Calculated properties

| Crystal | Space group | System | Theory | Average distance from each atom to its closest neighbor [angstrom] | Distance between the top and bottom atomic planes of the slab [angstrom] | Shortest nearest-neighbor distance [angstrom] |
|---|---|---|---|---|---|---|
| Rb2TiCl4Br2 | I4/mmm | (100) surface, 7.1 Å film | HSE | 2.621 | 6.812 | 2.286 |